Q: What does HSE06 hybrid DFT give for the vacancy–H complex (V_Al–H_i) in θ-Al2O3 in C2/m, No. 12 (charge 0, spin 1, on the Al site with 4 O at a mean 1.77 Å, about C1 symmetry, nucleus: O with 2 Al at 1.90 Å, with the most spin)?
A: The isotropic ¹⁷O hyperfine coupling a is -23.3 MHz, the axial ¹⁷O hyperfine coupling b (A∥ = a + 2b) is -66.7 MHz, the quadrupole coupling eQVzz/h of ¹⁷O is -15.6 MHz, the field-gradient asymmetry η is 0.23, the net spin on the atom (in its Voronoi cell) is 0.907 electrons and the net s spin on the atom (in its PAW sphere) is 0.013 electrons.

Q: What does DD-PBE0 on HSE06 geometries give for the Nb–Sr complex (Nb_Hf–Sr_Hf) in monoclinic HfO2 (charge -2, spin 1/2, about C1 symmetry, nucleus: O with 1 Hf at 1.98 Å, 1 Nb at 1.99 Å and 1 Sr at 2.43 Å, 1.99 Å from the atom with the most spin)?
A: The isotropic ¹⁷O hyperfine coupling a is 3.73 MHz, the axial ¹⁷O hyperfine coupling b (A∥ = a + 2b) is -5.38 MHz and the net spin on the atom (in its Voronoi cell) is 0.045 electrons.